First-principles data

With DFT (r2SCAN), we obtain for CaAg3Sn3 in R-3 a mean Bader basin volume V_Bader of Ca of 15.0 Å3, a mean Bader basin volume V_Bader of Ag of 21.4 Å3 and a mean Bader basin volume V_Bader of Sn of 28.7 Å3.

Calculations on InCaKCl₆ in No. 163 with r2SCAN+rVV10 yield a mean Bader basin volume V_Bader of K of 21.6 Å3, a mean Bader basin volume V_Bader of Ca of 13.2 Å3, a mean Bader basin volume V_Bader of In of 13.6 Å3 and a mean Bader basin volume V_Bader of Cl of 35.0 Å3.

With r2SCAN+rVV10, we obtain for C₂H₁₀N₂O₁₂S₄Zn₃ in No. 15 a mean Bader basin volume V_Bader of N of 12.3 Å3, a mean Bader basin volume V_Bader of H of 3.8 Å3, a mean Bader basin volume V_Bader of Zn of 10.3 Å3, a mean Bader basin volume V_Bader of C of 7.6 Å3, a mean Bader basin volume V_Bader of S of 13.3 Å3 and a mean Bader basin volume V_Bader of O of 15.3 Å3.

Calculations on GaNi₄Y₂Si₃ in No. 115 with DFT (r2SCAN) yield a mean Bader basin volume V_Bader of Y of 14.3 Å3, a mean Bader basin volume V_Bader of Ni of 14.9 Å3, a mean Bader basin volume V_Bader of Ga of 14.3 Å3 and a mean Bader basin volume V_Bader of Si of 15.7 Å3.

With r2SCAN+rVV10, we obtain for Cd₄KAs₃ in No. 166 a mean Bader basin volume V_Bader of K of 21.2 Å3, a mean Bader basin volume V_Bader of Cd of 22.7 Å3 and a mean Bader basin volume V_Bader of As of 31.6 Å3.

With DFT (r2SCAN), we obtain for SrIrPdAl5 in Imm2 a mean Bader basin volume V_Bader of Sr of 19.1 Å3, a mean Bader basin volume V_Bader of Ir of 40.4 Å3, a mean Bader basin volume V_Bader of Pd of 34.6 Å3 and a mean Bader basin volume V_Bader of Al of 11.5 Å3.

With r2SCAN+U, we obtain for Np₃LaCs₄O₁₂ in No. 139 a mean Bader basin volume V_Bader of Cs of 28.5 Å3, a mean Bader basin volume V_Bader of La of 18.8 Å3, a mean Bader basin volume V_Bader of Np of 14.6 Å3 and a mean Bader basin volume V_Bader of O of 14.3 Å3.

With DFT (r2SCAN), we obtain for type-I clathrate Ba₄Si₂₃ a mean Bader basin volume V_Bader of Ba of 25.7 Å3 and a mean Bader basin volume V_Bader of Si of 19.7 Å3.

With r2SCAN+rVV10, we obtain for Fr2S2 in Immm a mean Bader basin volume V_Bader of Fr of 44.5 Å3 and a mean Bader basin volume V_Bader of S of 35.2 Å3.

With DFT (r2SCAN), we obtain for NpNaTe₂O₈ in No. 2 a mean Bader basin volume V_Bader of Na of 9.1 Å3, a mean Bader basin volume V_Bader of Np of 13.7 Å3, a mean Bader basin volume V_Bader of Te of 18.1 Å3 and a mean Bader basin volume V_Bader of O of 16.1 Å3.

Calculations on CaTl₂Cs₂Cl₆ in No. 12 with r2SCAN+rVV10 yield a mean Bader basin volume V_Bader of Cs of 37.6 Å3, a mean Bader basin volume V_Bader of Tl of 33.4 Å3, a mean Bader basin volume V_Bader of Ca of 13.2 Å3 and a mean Bader basin volume V_Bader of Cl of 34.7 Å3.

Calculations on (NH₄)₂VOF₄·H₂O in No. 14 with r2SCAN+U+rVV10 yield a mean Bader basin volume V_Bader of N of 15.5 Å3, a mean Bader basin volume V_Bader of H of 2.3 Å3, a mean Bader basin volume V_Bader of V of 7.2 Å3, a mean Bader basin volume V_Bader of O of 17.6 Å3 and a mean Bader basin volume V_Bader of F of 15.2 Å3.

Calculations on AuPd₅Ba₁₂ in No. 12 with r2SCAN+rVV10 yield a mean Bader basin volume V_Bader of Ba of 46.5 Å3, a mean Bader basin volume V_Bader of Pd of 42.9 Å3 and a mean Bader basin volume V_Bader of Au of 47.3 Å3.

Calculations on In₅RuCe in No. 123 with DFT (r2SCAN) yield a mean Bader basin volume V_Bader of Ce of 22.1 Å3, a mean Bader basin volume V_Bader of Ru of 21.9 Å3 and a mean Bader basin volume V_Bader of In of 24.3 Å3.

With DFT (r2SCAN), we obtain for HfMgSb in No. 129 a mean Bader basin volume V_Bader of Mg of 6.9 Å3, a mean Bader basin volume V_Bader of Hf of 20.6 Å3 and a mean Bader basin volume V_Bader of Sb of 40.6 Å3.

With DFT (r2SCAN), we obtain for VKO₂F₂ in No. 11 a mean Bader basin volume V_Bader of K of 18.8 Å3, a mean Bader basin volume V_Bader of V of 6.4 Å3, a mean Bader basin volume V_Bader of O of 15.6 Å3 and a mean Bader basin volume V_Bader of F of 14.7 Å3.

Calculations on CeSeS in No. 71 with DFT (r2SCAN) yield a mean Bader basin volume V_Bader of Ce of 19.5 Å3, a mean Bader basin volume V_Bader of Se of 28.9 Å3 and a mean Bader basin volume V_Bader of S of 27.1 Å3.

Calculations on SnAtCl in No. 62 with r2SCAN+rVV10 yield a mean Bader basin volume V_Bader of Sn of 25.1 Å3, a mean Bader basin volume V_Bader of At of 45.9 Å3 and a mean Bader basin volume V_Bader of Cl of 27.8 Å3.

Calculations on MgIn4 in I4/m with DFT (r2SCAN) yield a mean Bader basin volume V_Bader of Mg of 9.0 Å3 and a mean Bader basin volume V_Bader of In of 28.8 Å3.

Calculations on Co₄Sr₃RaO₁₂ in No. 1 with r2SCAN+U yield a mean Bader basin volume V_Bader of Ra of 24.3 Å3, a mean Bader basin volume V_Bader of Sr of 16.9 Å3, a mean Bader basin volume V_Bader of Co of 6.6 Å3 and a mean Bader basin volume V_Bader of O of 12.8 Å3.

With DFT (r2SCAN), we obtain for VCa₆N₅ in No. 193 a mean Bader basin volume V_Bader of Ca of 13.7 Å3, a mean Bader basin volume V_Bader of V of 20.5 Å3 and a mean Bader basin volume V_Bader of N of 21.0 Å3.

With DFT (r2SCAN), we obtain for URuSb2 in P4/nmm a mean Bader basin volume V_Bader of U of 21.3 Å3, a mean Bader basin volume V_Bader of Ru of 18.3 Å3 and a mean Bader basin volume V_Bader of Sb of 26.0 Å3.

Calculations on CH6N5NaO3 in C2/c with r2SCAN+rVV10 yield a mean Bader basin volume V_Bader of Na of 8.3 Å3, a mean Bader basin volume V_Bader of C of 5.5 Å3, a mean Bader basin volume V_Bader of O of 17.8 Å3, a mean Bader basin volume V_Bader of N of 13.4 Å3 and a mean Bader basin volume V_Bader of H of 2.3 Å3.

With DFT (r2SCAN), we obtain for ZnLa₃Ge₃ in No. 44 a mean Bader basin volume V_Bader of La of 25.5 Å3, a mean Bader basin volume V_Bader of Zn of 19.5 Å3 and a mean Bader basin volume V_Bader of Ge of 27.4 Å3.

With DFT (r2SCAN), we obtain for Y2V4Ga3C3 in C2/c a mean Bader basin volume V_Bader of Y of 14.2 Å3, a mean Bader basin volume V_Bader of V of 10.1 Å3, a mean Bader basin volume V_Bader of Ga of 20.3 Å3 and a mean Bader basin volume V_Bader of C of 12.4 Å3.

With r2SCAN+rVV10, we obtain for Mo2Se3S in P3m1 a mean Bader basin volume V_Bader of Mo of 13.4 Å3, a mean Bader basin volume V_Bader of Se of 23.6 Å3 and a mean Bader basin volume V_Bader of S of 21.9 Å3.

With DFT (r2SCAN), we obtain for Bi₄Zr₇ in No. 12 a mean Bader basin volume V_Bader of Zr of 19.6 Å3 and a mean Bader basin volume V_Bader of Bi of 32.5 Å3.

Calculations on TlRhLa in No. 189 with DFT (r2SCAN) yield a mean Bader basin volume V_Bader of La of 22.2 Å3, a mean Bader basin volume V_Bader of Rh of 23.9 Å3 and a mean Bader basin volume V_Bader of Tl of 25.1 Å3.

Calculations on MnZnGe₂O₆ in No. 15 with r2SCAN+U yield a mean Bader basin volume V_Bader of Zn of 10.9 Å3, a mean Bader basin volume V_Bader of Mn of 10.1 Å3, a mean Bader basin volume V_Bader of Ge of 7.8 Å3 and a mean Bader basin volume V_Bader of O of 14.4 Å3.

With r2SCAN+rVV10, we obtain for Ba4CeS6 in R-3c a mean Bader basin volume V_Bader of Ba of 27.6 Å3, a mean Bader basin volume V_Bader of Ce of 17.8 Å3 and a mean Bader basin volume V_Bader of S of 33.0 Å3.

Calculations on C₆H₁₈Cl₃InO₃S₃ in No. 2 with r2SCAN+rVV10 yield a mean Bader basin volume V_Bader of In of 12.7 Å3, a mean Bader basin volume V_Bader of H of 6.1 Å3, a mean Bader basin volume V_Bader of C of 11.0 Å3, a mean Bader basin volume V_Bader of O of 15.7 Å3, a mean Bader basin volume V_Bader of S of 16.2 Å3 and a mean Bader basin volume V_Bader of Cl of 32.9 Å3.

With DFT (r2SCAN), we obtain for VNi4Pd2 in P1 a mean Bader basin volume V_Bader of V of 9.3 Å3, a mean Bader basin volume V_Bader of Ni of 11.3 Å3 and a mean Bader basin volume V_Bader of Pd of 15.0 Å3.